Computed values

| Compound | Symmetry | Theory | Remark | Heat of formation [eV per atom] | observed |
|---|---|---|---|---|---|
| Pd2PtNi5 | Cmmm | MACE-MPA-0 (machine-learned potential) | - | 0.01 | - |
| NbSi6Ta3V6 | No. 38 | PET-MAD-S 1.6 (machine-learned potential) | - | -0.64 | - |
| Nb3W4Mo4 | C2/m | PET-OMat-S (machine-learned potential) | - | -0.06 | - |
| ErMn2Si2 | No. 139 | PBEsol | - | -0.62 | - |
| HfZr3S8 | Cm | PET-OMAD-S+D3(BJ) (machine-learned potential) | - | -1.69 | - |
| AgAuPt2Sc4 | No. 166 | MACE-MPA-0 (machine-learned potential) | - | -0.90 | - |
| As2In5Sb3 | No. 166 | HSE06 | doubtful: it includes the strain energy of another functional's geometry | -0.03 | - |
| IrTiZn2 | No. 11 | rVV10 | doubtful: it includes the strain energy of another functional's geometry | -0.41 | - |
| O3Pb2 | No. 62 | rev-vdW-DF2 | doubtful: it includes the strain energy of another functional's geometry | -1.13 | O3Pb2 (P21/c): formation enthalpy -491.7 kJ/mol (298 K) |
| Se2Ti | No. 194 | rev-vdW-DF2 | - | -1.10 | - |
| Rh2Sr | No. 194 | LDA | doubtful: it includes the strain energy of another functional's geometry | -0.28 | - |
| Bi2O6Se | No. 68 | HSE06 | - | -0.95 | - |